Compound  Symmetry  System  Theory  Ionization energy [eV]
trigonal barium zincate (01-12)  P3_121  -  DFT (r2SCAN)  4.5
tetragonal Na2CaC2O6 (001)  P-4  -  DFT (r2SCAN)  5.2
SnWO4  P213  (201) surface  DFT (PBEsol)  6.5
monoclinic PZO (100)  P2_1/c  -  DFT (r2SCAN)  5.0